DFT results

| Crystal | Space group | Functional | Computed band gap [eV] | lab value |
|---|---|---|---|---|
| BiZnO<sub>2</sub>I | P4mm | r²SCAN+rVV10 | 2.28 | - |
| sodium iron fluoride Na<sub>2</sub>Fe<sub>2</sub>F<sub>7</sub> | Imma | r²SCAN+U | 0.65 | - |
| barium gadolinium platinum oxide BaGd<sub>2</sub>PtO<sub>5</sub> | P4/mbm | HSE | 3.96 | - |
| BaAl2Ge2 | P-3m1 | HSE | 0.00 | - |
| NbIBr<sub>3</sub> | P-1 | HSE | 1.34 | - |
| AlAsO<sub>4</sub> | I-4 | r²SCAN0 | 7.93 | - |
| rubidium vanadium selenide RbVSe<sub>2</sub> | Fddd | r²SCAN+rVV10 | 0.57 | - |
| Li<sub>4</sub>Sr<sub>3</sub>Si<sub>2</sub>N<sub>6</sub> | C2/m | HSE | 3.09 | - |
| Sr3LaP3 | Cc | HSE | 1.77 | - |
| lithium niobium oxide LiNbO<sub>3</sub> | R-3 | HSE | 5.66 | LiNbO3 (trigonal, R3c): band gap 4.2 eV (single crystal) |
| lutetium cobalt germanide LuCo<sub>2</sub>Ge<sub>2</sub> | I4/mmm | r²SCAN | 0.00 | - |
| Be2CrF6 | I4/m | r²SCAN+U | 4.14 | - |
| TaTe | R3m | r²SCAN | 0.00 | - |
| manganese oxide MnO<sub>2</sub> | I-4 | r²SCAN+U | 0.46 | MnO2 (β): band gap 0.26 eV (thermal gap from intrinsic conduction, intrinsic conductivity vs temperature) |
| lithium copper vanadium oxide Li<sub>3</sub>Cu<sub>3</sub>V<sub>2</sub>O<sub>8</sub> | C2/c | DD-r²SCANH with spin-orbit coupling | 2.60 | - |
| GdTiMoN4 | Cmc21 | r²SCAN | 0.00 | - |